Compound	Space group	Case	Functional	Remark	Result
AgTeF6	Fm-3m	-	r2SCAN meta-GGA	-	energy of formation -1.9 eV per atom
Sc4RhPdGa2	R-3m	W on the Sc site (next to 4 Ga, 3 Pd and 1 Rh), 1 in 16	PET-OMAD-S (machine-learned potential)	-	substitution energy 2.7 eV
RbSe	P-62m	-	r2SCAN meta-GGA	-	energy of formation -1.1 eV per atom
SrCaO2 (110) surface	P4/mmm	17.4 Å film	rigid-ion Morse (force field)	-	surface energy 0.6 J/m²
SrMg2Ir4Si4	I-42m	neutral Ir vacancy, 33-atom cell	HSE06 hybrid DFT	-	density of states within about 0.4 eV of the Fermi level 0.276 states/eV per atom
HfCo6As4	P-6m2	-	PBEsol+DMFT	-	largest lasting moment of a d shell in the paramagnet 0.213 μB; largest instantaneous moment of a d shell 1.394 μB
Y3Cu2Al (110) surface	P4/mmm	9.7 Å film	HSE06 hybrid DFT	-	theoretical band gap 0.0 eV
Ag3BrI2	Imm2	-	HSE06 hybrid DFT	doubtful: it includes the strain energy of another functional's geometry	energy of formation -0.5 eV per atom
ilmenite CdSnO3	R-3	Mn substituting for Sn, 1 in 8	PBEsol+DMFT	-	largest lasting moment of a d shell in the paramagnet 3.000 μB; largest instantaneous moment of a d shell 3.199 μB
PdZn7	Fm-3m	In on the Zn site (next to 12 Zn), 1 in 28	BEEF-vdW	doubtful: it includes the strain energy of another functional's geometry	substitution energy 0.8 eV
Ti2TaFe (110) surface	P4/mmm	12.6 Å film	optB86b-vdW	doubtful: it includes the strain energy of another functional's geometry	surface energy 2.4 J/m²
RuCuGa2 (110) surface	P4/mmm	6.6 Å film	WC	doubtful: it includes the strain energy of another functional's geometry	surface energy 1.4 J/m²
Sc4Ru2NiGa	R-3m	neutral Ga vacancy, 32-atom cell, from the pure elements	r2SCAN meta-GGA	-	defect formation energy 1.7 eV
BaScCuSe3	P2_1/m	Br on the Se site (next to 1 Cu and 2 Sc), 1 in 12	HSE06 hybrid DFT	-	theoretical widest gap near the Fermi level 0.968 eV; theoretical gap between filled and empty levels 0.000 eV
Mg2Pd3Sn	P-3m1	(11-20) surface, 11.3 Å film	r2SCAN meta-GGA	-	surface energy 1.1 J/m²
Nb3WC4	R-3m	(11-20) surface, 6.3 Å film	r2SCAN meta-GGA	-	mean distance to the nearest neighbour 2.083 Å; distance between the film's outermost nuclei 4.746 Å; shortest distance between two atoms 1.998 Å